Calculated properties

Compound	System	Functional	Remark	Binding energy Eb of the carbon 1s level with respect to the vacuum level of the surface without adsorbates (calibrated to one measured line) [eV]
clean m-HfO2(-111)	C atom (bonded to 3 H and Al) of intact adsorbed AlMe2Cl, adsorbed at a surface density of 0.76 × 10¹⁴ per cm²	r2SCAN ΔSCF on r2SCAN+rVV10 geometries	its lab check passed, but had no case like this	288.46